* gas-phase dissociative electron attachment e⁻ + Al(iPr) → Al⁻ + iPr: r2SCAN-D4//ωB97X-D3(BJ) (remark: not checked against measurements) thermochemical threshold Eth(0 K) 1.67 eV
* Ge-Ge bond oxidation by aqueous peracetic acid (Ge cluster model Ge(GeH₃)₃-GeH₃), +3 explicit H2O, 1 M etchant, 1-step oxidation: B3LYP-D4/C-PCM (remark: this method missed its lab check; B3LYP-D4 and ωB97M-V disagree, so the saddle may be misplaced; ωB97M-V's barriers for Ge and SiGe are far above those from measured etch rates) Gibbs free energy at 25 °C of the upper point relative to the lower point (points taken from the ωB97M-V barrier) 119.8 kJ/mol